First-principles data

BaTa2F6 (P-31m) was studied in GGA-PBEsol, where its E_f equals -2.7 eV/atom.
In2Sn (C2/m) was studied in r²SCAN, where its E_f equals 0.1 eV/atom.
Within r2SCAN+SOC, HfGaAs (P4/nmm) is found to have an E_f of -0.7 eV/atom.
HgZn4S5 (I-4m2) was studied in r2SCAN+D4, where its E_f equals -0.9 eV/atom.
HfZrTiS6 (P3m1) was studied in rVV10, where its E_f equals -1.6 eV/atom.
Within HSE, HfNiSi (P4/nmm) is found to have an E_f of -0.9 eV/atom.
WGeSi (I4mm) was studied in PET-OMAD-S (machine-learned potential), where its E_f equals -0.2 eV/atom.
Zr2InAl (I-4m2) was studied in mBEEF, where its E_f equals -0.4 eV/atom.
Cu2Al5 (C2/m) was studied in HSE, where its E_f equals 0.0 eV/atom.
Within SevenNet-0+D3(BJ) (machine-learned potential), Ga2TaNbO8 (P2) is found to have an E_f of -2.4 eV/atom.
Within r²SCAN, Zr2NS (P63/mmc) is found to have an E_f of -1.8 eV/atom.
Within HSE, ZrAlGa2 (P4/mmm) is found to have an E_f of -0.5 eV/atom.
Rh3Ga (P63/mmc) was studied in GGA-PBEsol, where its E_f equals -0.3 eV/atom.
Within r2SCAN+SOC, Mg2Y3Sn (P-3m1) is found to have an E_f of -0.4 eV/atom.
NaGaH4 (sodium gallium hydride) (F-43m) was studied in HSE, where its E_f equals -0.1 eV/atom.
Within vdW-DF3-opt2, In4Al2As3Sb3 (P3m1) (remark: doubtful: it includes the strain energy of another functional's geometry) is found to have an E_f of -0.1 eV/atom.
Within GGA-PBEsol, SrCuYSe3 (P21/m) is found to have an E_f of -1.6 eV/atom.
K2FCl (R-3m) was studied in HSE, where its E_f equals -2.4 eV/atom.
In3Ga2P2Sb3 (R3m) was studied in DFT-LDA, where its E_f equals -0.1 eV/atom.
ZrTiTa2Mo6 (Amm2) was studied in GGA-PBEsol, where its E_f equals 0.0 eV/atom.
CaAgZnAl2 (Imm2) was studied in BLYP (remark: doubtful: it includes the strain energy of another functional's geometry), where its E_f equals -0.3 eV/atom.
Within MACE-MPA-0 (machine-learned potential), La2NiZn (R3m) (remark: doubtful: it relaxed to a cell whose proportions differ from the given one's by over 8%) is found to have an E_f of -0.3 eV/atom.
TiSn3SSe7 (P3m1) was studied in rVV10, where its E_f equals -0.5 eV/atom.
Within r2SCAN+SOC, Rb2Cd2H4ClF (I4/mmm) is found to have an E_f of -0.8 eV/atom.
Within HSE, PbCdSn2Te4 (Pmmm) is found to have an E_f of -0.3 eV/atom.
Zn2ScGa3O8 (R-3m) was studied in SevenNet-0 (machine-learned potential), where its E_f equals -2.1 eV/atom.
NaMg2AlS4 (I-42m) was studied in r²SCAN, where its E_f equals -1.5 eV/atom.
SrYAlGa3 (R3m) was studied in SevenNet-l3i5 (machine-learned potential), where its E_f equals -0.5 eV/atom.
ZnCdN4F4 (C2/m) was studied in r²SCAN (remark: doubtful: it includes the strain energy of another functional's geometry), where its E_f equals -1.4 eV/atom.
Within PET-MAD-S 1.6 (machine-learned potential), Ba2AuP (Fm-3m) is found to have an E_f of -1.1 eV/atom.
Au2PdCuIn2 (P-4m2) was studied in r2SCAN+SOC, where its E_f equals -0.2 eV/atom.
ScTa5 (P-62m) was studied in PET-OMAD-S (machine-learned potential), where its E_f equals 0.3 eV/atom.